According to DFT (LDA), hexagonal GaTe in P63/mmc has an electronic DOS in a window of about ±0.2 eV centered on the Fermi energy of 0.018 states/eV per atom, a modulus of rigidity (Hill average) of 17.24 GPa, an E_Hill of 42.90 GPa, a second-order elastic constant C11 of 80.63 GPa, a second-order elastic constant C12 of 21.93 GPa and a second-order elastic constant C13 of 10.34 GPa.
At the DFT-PBEsol level, WReO6 in P4/mmm (+3% biaxial strain in the (110) plane, other dimensions held) shows an electronic DOS in a window of about ±0.2 eV centered on the Fermi energy of 0.186 states/eV per atom.
According to DFT-PBE, NiSnN2 in P3m1 has an electronic DOS in a window of about ±0.2 eV centered on the Fermi energy of 0.608 states/eV per atom and a Fermi velocity averaged over the Fermi surface of 2.992 10⁵ m/s.
At the TPSS level, CsCl-type LiAu in Pm-3m shows an electronic DOS in a window of about ±0.2 eV centered on the Fermi energy of 0.240 states/eV per atom and a Fermi velocity averaged over the Fermi surface of 11.28 10⁵ m/s.
At the PBEsol+SOC level, antifluorite Mg2Sn in #225 (remark: doubtful) shows an electronic DOS in a window of about ±0.2 eV centered on the Fermi energy of 0.091 states/eV per atom.
According to DFT-PBEsol, VS2 in #136 has an electronic DOS in a window of about ±0.2 eV centered on the Fermi energy of 0.771 states/eV per atom.
At the optB86b-vdW level, SbNiS3 in #12 (under an applied pressure of 1.5 GPa) shows an electronic DOS in a window of about ±0.2 eV centered on the Fermi energy of 0.480 states/eV per atom.
At the rev-vdW-DF2 level, TiPtS2Se2 in P-3m1 (remark: doubtful) shows an electronic DOS in a window of about ±0.2 eV centered on the Fermi energy of 0.338 states/eV per atom.
According to WC, PdNi2 in #164 (remark: doubtful: the cell isn't fully relaxed) has an electronic DOS in a window of about ±0.2 eV centered on the Fermi energy of 1.160 states/eV per atom, a Fermi velocity averaged over the Fermi surface of 2.797 10⁵ m/s and a largest atomic spin magnetic moment of 0.001 Bohr magnetons.
At the DFT-PBE level, LaIr2 in Fd-3m (-1.5% biaxial strain in the (001) plane) (remark: doubtful) shows an electronic DOS in a window of about ±0.2 eV centered on the Fermi energy of 0.552 states/eV per atom.
According to PW91, CoPt2Si6 in #139 has an electronic DOS in a window of about ±0.2 eV centered on the Fermi energy of 0.167 states/eV per atom.
At the optB88-vdW level, VB2 in #191 (same cell size and shape as TiB2) shows an electronic DOS in a window of about ±0.2 eV centered on the Fermi energy of 0.545 states/eV per atom and a Fermi velocity averaged over the Fermi surface of 3.993 10⁵ m/s.